crystal  space group  method  result
B4MoSc  Pbam  a learned potential, quasi-harmonic to first order, on a structure that the potential relaxed and DFT didn't  coefficient of linear thermal expansion parallel to c at 300 K (machine learning force field) 3.8 ppm/K
alpha-N3Rb  -  r2SCAN, of the electrons alone, at long wavelengths  double refraction 0.202; refraction index 1.585
CsAg3S2  C2/m  r2SCAN+rVV10 with independent particles and HSE06's gap  electronic contribution to the relative permittivity at the independent-particle level 6.49; spread in the absorption edge across light polarizations 0.41 eV; photovoltaic efficiency limit for an absorber thickness of 500 nm 30.9 %; optical absorption coefficient α at 589 nm 5.80 per μm
AsBaFZn  P4/nmm  r2SCAN+rVV10  volume 21 Å³ per atom